PBEsol predicts that randomly placed Os atoms on Al sites in Os2Al3 (space group I4/mmm) (starting from ferromagnetic order, with defects on 10% of aluminum positions, or 6.0 out of 100 sites in the crystal) has a typical Os–Os nearest-neighbor distance of 2.68 Å, a typical distance d(Os–Al) to the closest Al atom of 2.52 Å and a typical Al–Al nearest-neighbor distance of 2.69 Å.